Computed values

## Si3 Ta4 (P$\bar{3}$1m)
DFT-r2SCAN results
D$_{calc}$: 12.30 g/cm^3
energy relative to the most stable decomposition products: 113 meV per atom
E$_{coh}$: 7.06 eV atom⁻¹
Fermi-level density of states: 0.36 per eV per atom

## Co1 Ni6 (P$\bar{6}$m2)
DFT-r2SCAN results
D$_{calc}$: 8.87 g/cm^3
energy relative to the most stable decomposition products: 230 meV per atom
E$_{coh}$: 4.44 eV atom⁻¹
Fermi-level density of states: 1.65 per eV per atom

## Bi17 O33 W3 (P1)
r2SCAN+U results
energy lowering from the most stable collinear to a spiral spin structure: 0.0 meV per magnetic atom
deviation from collinearity of the nearest mutually rotated spins in the spin spiral: 0.00 degrees
turn angle per unit length of the magnetic spiral: 0 ° per nm

## Fe1 O6 Se2 Sn1 (P2$_{1}$)
r2SCAN+U+rVV10 results
D$_{calc}$: 5.23 g/cm^3
energy relative to the most stable decomposition products: 250 meV per atom

## Ba1 Mn2 N2 (P2$_{1}$/m)
DFT-r2SCAN results
maximum atomic magnetic moment μ$_{max}$: 3.38 Bohr magnetons
saturation magnetisation μ_0M_s: 0.00 T

## Fe1 In1 O3 (Pna2$_{1}$)
DFT-HSE06 results
calculated minimum direct band gap: 3.44 eV

## As1 Cu1 Hf1 Se1 (P3m1), element: Cu
r2SCAN, harmonic results
lowest Γ-point optical phonon frequency (r2SCAN, negative if imaginary): 105 cm-1
highest q = 0 phonon frequency from the analytic part of the r2SCAN dynamical matrix: 257 cm-1
min. cell-doubling phonon freq. (r2SCAN, imaginary as negative): 35 cm-1
largest imaginary phonon frequency (r2SCAN, given as negative, 0 if none): 0 cm-1
highest r2SCAN phonon frequency: 282 cm-1
average phonon frequency ⟨ω⟩ calculated with r2SCAN: 153 cm-1

## B12 Cs12 Pb12 Se37 (P1)
r2SCAN+rVV10 results
volume per atom: 31.5 Å³ per atom